According to LAK with a full core hole on r2SCAN geometries, an O atom (neighbours Ga at 1.90 Å (which has 4 O), Ga at 1.91 Å (4 O), Zn at 1.97 Å (4 O), Zn at 2.14 Å (5 O)) in Ga-Zn-O in the amorphous phase (Ga:Zn at. ratio 2:1) (defect-free, quenched sample 6, 1 eV broadening, energy scale calibrated to ZnO's measured peak) (remark: not checked against measurements; a learned potential made the glass) has an O K-edge XANES peak height (absolute cross section, peak 1 of 2) of 1.36 Mb and an oxygen K-edge photoabsorption cross section at peak 2 of 2 of 0.35 Mb.
According to r2SCAN with half a core hole, an O atom (neighbours Ga at 1.83 Å (which has 4 O), Zn at 1.90 Å (3 O), Zn at 1.96 Å (4 O)) in Ga-Zn-O in the amorphous phase (Ga:Zn at. ratio 1:1) (defect-free, quenched sample 5, 1 eV broadening, energy scale calibrated to ZnO's measured peak) (remark: not checked against measurements; a learned potential made the glass) has an O K-edge XANES peak height (absolute cross section, peak 1 of 2) of 0.96 Mb and an oxygen K-edge photoabsorption cross section at peak 2 of 2 of 1.17 Mb.
According to LAK with a full core hole on r2SCAN geometries, an O atom (neighbours Ga at 1.87 Å (which has 4 O), In at 2.10 Å (6 O), In at 2.13 Å (6 O)) in In-Ga-O in the amorphous phase (In:Ga at. ratio 2:1) (defect-free, quenched sample 5, rearranged to a lower form, 1 eV broadening, energy scale calibrated to ZnO's measured peak) (remark: not checked against measurements; a learned potential made the glass) has an O K-edge XANES peak height (absolute cross section, peak 1 of 4) of 0.95 Mb, an oxygen K-edge photoabsorption cross section at peak 2 of 4 of 0.86 Mb, a photoabsorption cross-section σ at the 3rd of 4 O K-edge peaks of 0.87 Mb and a σ_abs at the 4th of 4 O K-edge maxima of 0.57 Mb.
At the r2SCAN with half a core hole level, an O atom (neighbours Zn at 1.95 Å (which has 4 O), In at 2.02 Å (5 O), In at 2.04 Å (4 O); 2.39 Å from the defect) at an O vacancy (charge +2; the missing O was bonded to 3 In and 1 Zn; nearest metals In at 2.3 Å, Zn at 2.5 Å, In at 2.7 Å, In at 3.2 Å and In at 3.3 Å) in In-Zn-O in the amorphous phase (In:Zn at. ratio 1:2) (1 eV broadening, energy scale calibrated to ZnO's measured peak) (remark: not checked against measurements; a learned potential made the glass) shows an O K-edge XANES peak height (absolute cross section, peak 1 of 2) of 0.79 Mb and an oxygen K-edge photoabsorption cross section at peak 2 of 2 of 1.06 Mb.
At the r2SCAN with a full core hole level, an O atom (neighbours Ga at 1.85 Å (which has 4 O), In at 2.06 Å (5 O), In at 2.26 Å (5 O); 3.21 Å from the defect) at an O vacancy (charge 0; the missing O was bonded to 3 In and 1 Zn; nearest metals Zn at 1.7 Å, In at 1.8 Å, In at 2.6 Å, In at 3.1 Å and In at 3.3 Å) in amorphous InGaZnO4 generated with a cooling rate of 3 K/ps (1 eV broadening, energy scale calibrated to ZnO's measured peak) (remark: not checked against measurements; a learned potential made the glass) shows an O K-edge XANES peak height (absolute cross section, peak 1 of 2) of 0.78 Mb and an oxygen K-edge photoabsorption cross section at peak 2 of 2 of 1.07 Mb.
At the r2SCAN with half a core hole level, an O atom (neighbours In at 2.16 Å (which has 5 O), In at 2.21 Å (6 O), In at 2.27 Å (6 O), In at 2.29 Å (6 O)) in In-Zn-O in the amorphous phase (In:Zn at. ratio 5:1) (defect-free, quenched sample 4, 1 eV broadening, energy scale calibrated to ZnO's measured peak) (remark: not checked against measurements; a learned potential made the glass) shows an O K-edge XANES peak height (absolute cross section, peak 1 of 2) of 1.20 Mb and an oxygen K-edge photoabsorption cross section at peak 2 of 2 of 0.92 Mb.
At the r2SCAN with a full core hole level, an O atom (neighbours Zn at 1.92 Å (which has 4 O), In at 2.09 Å (6 O), In at 2.13 Å (5 O)) in In-Zn-O in the amorphous phase (In:Zn at. ratio 1:1) (defect-free, quenched sample 7, 1 eV broadening, energy scale calibrated to ZnO's measured peak) (remark: not checked against measurements; a learned potential made the glass) shows an O K-edge XANES peak height (absolute cross section, peak 1 of 4) of 0.97 Mb, an oxygen K-edge photoabsorption cross section at peak 2 of 4 of 0.70 Mb, a photoabsorption cross-section σ at the 3rd of 4 O K-edge peaks of 0.67 Mb and a σ_abs at the 4th of 4 O K-edge maxima of 0.49 Mb.
According to r2SCAN with a full core hole, an O atom (of a hydroxyl; neighbours In at 2.21 Å (which has 6 O), In at 2.23 Å (6 O), In at 2.29 Å (6 O); H at 0.972 Å; 0.97 Å from the defect) at interstitial H (charge +1; as a hydroxyl; nearest metals In at 2.6 Å, In at 2.6 Å, In at 2.6 Å, Ga at 2.7 Å and In at 2.8 Å) in amorphous indium gallium zinc oxide with an atomic ratio of In:Ga:Zn = 3:1:1 (1 eV broadening, energy scale calibrated to ZnO's measured peak) (remark: not checked against measurements; a learned potential made the glass; includes a lasting rearrangement of the glass) has an O K-edge XANES peak height (absolute cross section, peak 1 of 2) of 1.62 Mb and an oxygen K-edge photoabsorption cross section at peak 2 of 2 of 0.88 Mb.
At the r2SCAN with half a core hole level, an O atom (neighbours Ga at 1.81 Å (which has 4 O), Zn at 1.95 Å (4 O), In at 2.05 Å (5 O)) in amorphous In-Ga-Zn oxide (In:Ga:Zn = 1:1:2) (defect-free, quenched sample 6, 1 eV broadening, energy scale calibrated to ZnO's measured peak) (remark: not checked against measurements; a learned potential made the glass) shows an O K-edge XANES peak height (absolute cross section, peak 1 of 3) of 0.61 Mb, an oxygen K-edge photoabsorption cross section at peak 2 of 3 of 1.05 Mb and a photoabsorption cross-section σ at the 3rd of 3 O K-edge peaks of 1.10 Mb.
At the r2SCAN with a full core hole level, an O atom (neighbours Ga at 1.83 Å (which has 4 O), Zn at 2.00 Å (4 O), Zn at 2.01 Å (4 O), Zn at 2.30 Å (5 O)) in amorphous Ga-Zn oxide (Ga:Zn = 1:5) (defect-free, quenched sample 1, 1 eV broadening, energy scale calibrated to ZnO's measured peak) (remark: not checked against measurements; a learned potential made the glass) shows an O K-edge XANES peak height (absolute cross section, peak 1 of 2) of 1.07 Mb and an oxygen K-edge photoabsorption cross section at peak 2 of 2 of 0.79 Mb.
According to LAK with a full core hole on r2SCAN geometries, an O atom (neighbours Zn at 1.95 Å (which has 4 O), Zn at 1.96 Å (4 O), Zn at 1.96 Å (4 O), Zn at 2.01 Å (4 O)) in In-Zn-O in the amorphous phase (In:Zn at. ratio 1:5) (defect-free, quenched sample 4, 1 eV broadening, energy scale calibrated to ZnO's measured peak) (remark: not checked against measurements; a learned potential made the glass) has an O K-edge XANES peak height (absolute cross section, peak 1 of 3) of 1.14 Mb, an oxygen K-edge photoabsorption cross section at peak 2 of 3 of 0.46 Mb and a photoabsorption cross-section σ at the 3rd of 3 O K-edge peaks of 0.35 Mb.
According to r2SCAN with a full core hole, an O atom (neighbours Ga at 1.88 Å (which has 4 O), Ga at 1.88 Å (4 O), Ga at 2.05 Å (5 O)) in amorphous In-Ga-Zn oxide (In:Ga:Zn = 3:2:1) (defect-free, quenched sample 3, 1 eV broadening, energy scale calibrated to ZnO's measured peak) (remark: not checked against measurements; a learned potential made the glass) has an O K-edge XANES peak height (absolute cross section, peak 1 of 2) of 0.93 Mb and an oxygen K-edge photoabsorption cross section at peak 2 of 2 of 0.98 Mb.